{"compound": "Ca3NiPd", "space_group": "#11", "method": "r²SCAN", "hyperbolic spectral bandwidth Δ(ħω) [eV]": 0.00, "interband ε2 averaged over 800–2500 nm": 35}
{"compound": "Cs2KCu3P2", "space_group": "#166", "method": "HSE06", "computed band-gap energy [eV]": 2.11}
{"compound": "Sr2Au4InSi3", "space_group": "P-4m2", "method": "r²SCAN", "modulus of rigidity [GPa]": 32.7, "Young modulus [GPa]": 87.2, "Poisson ratio (ν)": 0.33, "crystal density [g/cm3]": 9.16, "K [GPa]": 86.9, "Ranganathan–Ostoja-Starzewski anisotropy index": 0.17}
{"compound": "Fe8Ni", "space_group": "I4/mmm", "method": "r²SCAN", "Fe 3d PDOS at EF (states/eV/Fe atom)": 0.35, "Ni 3d PDOS at EF (states/eV/Ni atom)": 0.19}
{"compound": "Ca2AgIn3", "space_group": "#25", "method": "r²SCAN", "density of states at the Fermi level [per eV per atom]": 0.36}
{"compound": "Mg3Pt4In", "space_group": "I4/mmm", "method": "r²SCAN", "elastic constant C11 [GPa]": 224, "elastic constant C12 [GPa]": 107, "elastic constant C13 [GPa]": 113, "elastic constant C33 [GPa]": 198, "elastic constant C44 [GPa]": 84.1, "elastic constant C66 [GPa]": 94.2}
{"compound": "Hf4Ru3Pd", "space_group": "#47", "method": "r²SCAN", "free-carrier plasma frequency [eV]": 4.62, "square root of the mean-square Fermi velocity [×10⁵ m/s]": 4.76, "ρλ [×10⁻¹⁶ Ω m²]": 11.9, "ωp,min [eV]": 4.41, "largest principal value of ωp [eV]": 4.98, "resistivity scaling figure of merit ρλ for the best axis [×10⁻¹⁶ Ω m²]": 10.4}
{"compound": "Ba2InNbO6", "space_group": "#123", "method": "r²SCAN", "E_hull [meV atom⁻¹]": 64, "cohesive energy Ec [eV atom⁻¹]": 5.84, "crystal density [g/cm3]": 6.64}
{"compound": "Ti6CoP2", "space_group": "P-62m", "method": "r²SCAN", "modulus of rigidity [GPa]": 93.5, "Young modulus [GPa]": 234, "Poisson ratio (ν)": 0.25, "crystal density [g/cm3]": 5.14, "K [GPa]": 156, "Ranganathan–Ostoja-Starzewski anisotropy index": 0.14}
{"compound": "V2RhPd", "space_group": "#123", "method": "r²SCAN", "absorption cross section per particle volume (C_abs/V) for a small sphere immersed in water, 400 to 700 nm [μm²/μm³]": 9.6, "absorption cross section per particle volume (C_abs/V) for a small sphere immersed in water, 700 to 1350 nm [μm²/μm³]": 3.6}
{"compound": "V3Mn4Ge", "space_group": "Pmmm", "method": "r²SCAN", "reflectance at 450 nm [%]": 50, "reflectance at 550 nm [%]": 50, "reflectance at 633 nm [%]": 53, "reflectance at 650 nm [%]": 53}
{"compound": "BaSr2LaPt", "space_group": "#123", "method": "r²SCAN", "D(EF) with spin-orbit interaction [per eV per atom]": 0.79}
{"compound": "La3Pt7Cu2", "space_group": "#166", "method": "r²SCAN", "(ρλ)_max (worst transport axis) [×10⁻¹⁶ Ω m²]": 22.7}
{"compound": "La6TiGe2S14", "space_group": "#143", "method": "r²SCAN", "bulk modulus B [GPa]": 64}
{"compound": "SrScBi2", "space_group": "#166", "method": "r2SCAN+rVV10", "absorption cross section per particle volume (C_abs/V) for a small sphere immersed in water, 400 to 700 nm [μm²/μm³]": 18, "absorption cross section per particle volume (C_abs/V) for a small sphere immersed in water, 700 to 1350 nm [μm²/μm³]": 9.6}
{"compound": "Fr2RbCoF6", "space_group": "#71", "method": "r2SCAN+U", "volume [Å^3/atom]": 19.9}
{"compound": "Fr2AgGa3F12", "space_group": "#166", "method": "r²SCAN", "distance between the nearest gallium and fluorine atoms [Å]": 1.83, "distance between the nearest silver and fluorine atoms [Å]": 2.47, "distance between the nearest francium and fluorine atoms [Å]": 3.07}
{"compound": "C16H30CrO4P2", "space_group": "#2", "method": "r2SCAN+rVV10", "average Cr Bader charge [e]": 1.09, "average H Bader charge [e]": 0.02, "average C Bader charge [e]": -0.01, "average P Bader charge [e]": 1.68, "average O Bader charge [e]": -1.23}
{"compound": "BaICl", "space_group": "Pnma", "method": "r2SCAN+rVV10 shifted to the HSE06 gap", "zero-frequency electronic refractive index": 1.95, "ε_inf": 3.79, "589 nm refractive index": 1.99, "long-wavelength refractive-index anisotropy": 0.022, "double refraction for 589 nm light": 0.024, "Abbe no.": 30}
{"compound": "TlSe-type KInS2", "space_group": "I4/mcm", "method": "r²SCAN", "splitting of the top two valence bands [eV]": 0.00}
{"compound": "Mg3Mn2Si4O14", "space_group": "#15", "method": "HSE06", "largest sphere-integrated Mn moment magnitude [μ_B]": 3.31}
{"compound": "Cs2PaBr2Cl4", "space_group": "#12", "method": "r2SCAN+rVV10", "volume [Å^3/atom]": 33.8}
{"compound": "Sc4InC2Sb", "space_group": "#187", "method": "r²SCAN", "distance between the nearest scandium and carbon atoms [Å]": 2.28, "distance between the nearest scandium and antimony atoms [Å]": 3.10, "distance between the nearest scandium and indium atoms [Å]": 3.21}
{"compound": "Y2Pt4AlSn3", "space_group": "#115", "method": "r²SCAN", "color coordinate L*": 70, "color coordinate a*": 6, "CIELAB b* (+ yellow, − blue)": 1, "C* (CIELAB color)": 6}
{"compound": "RhCu3Al6", "space_group": "#156", "method": "r²SCAN", "imaginary part of the dielectric constant due to interband transitions at 0.5 eV": 16, "imaginary part of the dielectric constant due to interband transitions at 0.75 eV": 21, "imaginary part of the dielectric constant due to interband transitions at 1 eV": 31, "imaginary part of the dielectric constant due to interband transitions at 1.25 eV": 21, "imaginary part of the dielectric constant due to interband transitions at 1.5 eV": 15, "imaginary part of the dielectric constant due to interband transitions at 2 eV": 22}
{"compound": "Y3Mg2Pd2CuAl", "space_group": "#38", "method": "r²SCAN", "absorption cross section per particle volume (C_abs/V) for a small sphere immersed in water, 400 to 700 nm [μm²/μm³]": 22, "absorption cross section per particle volume (C_abs/V) for a small sphere immersed in water, 700 to 1350 nm [μm²/μm³]": 6.1}
{"compound": "Y2Zn2Te", "space_group": "#166", "method": "r²SCAN", "volume [Å^3/atom]": 24.2}
{"compound": "Ca2MgPd2Ga5", "space_group": "#127", "method": "r²SCAN", "free-carrier plasma frequency [eV]": 4.30, "square root of the mean-square Fermi velocity [×10⁵ m/s]": 6.06, "ρλ [×10⁻¹⁶ Ω m²]": 17.9, "ωp,min [eV]": 3.90, "largest principal value of ωp [eV]": 5.00, "resistivity scaling figure of merit ρλ for the best axis [×10⁻¹⁶ Ω m²]": 13.0}
{"compound": "Ag3CuS2", "space_group": "#1", "method": "r²SCAN", "electric field gradient Vzz at Cu [×10²¹ V/m²]": -7.81, "quadrupole asymmetry parameter for copper": 0.06, "magnitude of e²qQ/h at the Cu site [MHz]": 41.5, "frequency of the uppermost Cu NQR line [MHz]": 20.8}
{"compound": "WMoSn", "space_group": "#139", "method": "r²SCAN", "reflection dip wavelength λ_dip [nm]": 420, "reflectance at the local minimum of the reflection spectrum [%]": 56}
{"compound": "Fr3Pt2O4", "space_group": "#63", "method": "r²SCAN", "mean Fr Bader volume [Å3]": 37.1, "mean Pt Bader volume [Å3]": 21.4, "mean O Bader volume [Å3]": 13.7}
{"compound": "Ba3Zr2O6", "space_group": "#139", "method": "r²SCAN", "number of electrons in occupied 5p states per Ba atom": 5.9, "occupied Ba 5p band centre relative to EF [eV]": -14.48, "number of electrons in occupied 4d states per Zr atom": 2.0, "occupied Zr 4d band centre relative to EF [eV]": -5.57, "number of electrons in occupied 2p states per O atom": 5.1, "occupied O 2p band centre relative to EF [eV]": -5.50}